Simulation summary

According to DFT (PBE), Sb_Sn in SnSi5Ge6 (space group #5) (1 in 4) (remark: doubtful: it includes the strain energy of another functional's geometry) has a substitution energy of 0.6 eV.
At the BLYP level, In2AlPAs2 (space group #44) shows a calculated band gap of 0.5 eV.
According to DFT-LDA, Ti_Mo (site 1 of 2) in δ3-molybdenum mononitride (1 in 16) has a lattice constant a of 5.646 Å, a lattice constant c of 5.579 Å, a mean distance from the doped site to its 6 nearest neighbours of 2.129 Å and a change in volume per atom of -0.450 %.
According to DFT (PBEsol), a 2D slab of hafnium disulfide (HfS2) has an electron affinity of 5.9 eV.
At the r2SCAN meta-GGA level, B2 potassium chloride (110) (13.2 Å film) shows an ionization potential of 5.8 eV. In experiments on KCl (phase not stated), the ionisation energy is 8.6 eV (valence band below vacuum level, electron absorption).
According to DFT (PBE), a neutral Ti-on-W antisite in TiNbW2Al12 (space group I4/mmm) (32-atom cell, from the pure elements) (remark: doubtful: it includes the strain energy of another functional's geometry) has a formation energy of -1.2 eV.
At the DFT-LDA level, Al substituting for Si in MgZnSiO4 (space group Imma) (1 in 8) shows a calculated widest gap near the Fermi level of 3.042 eV and a calculated gap between filled and empty levels of 0.000 eV.
According to HSE06 hybrid DFT, the (110) surface of cadmium oxide (CdO) (space group #216) (10.6 Å film) has an ionization potential of 6.6 eV.
According to DFT (PBE), the (11-20) surface of NbSiC2 (space group R3m) (9.6 Å film) has a surface energy of 1.7 J/m².
At the r2SCAN meta-GGA level, body-centered tetragonal indium (001) (11.3 Å film) shows a density of states within about 0.2 eV of the Fermi level of 0.493 states/eV per atom.
At the PBE+D3(BJ) level, a sheet of NbW2S5Se (space group Cm) (2 layers) (remark: doubtful) shows a work function of 5.8 eV.
According to MACE-MPA-0 (machine-learned potential), Y2Mn2AlSb (space group Amm2) has a bulk modulus of 53 GPa.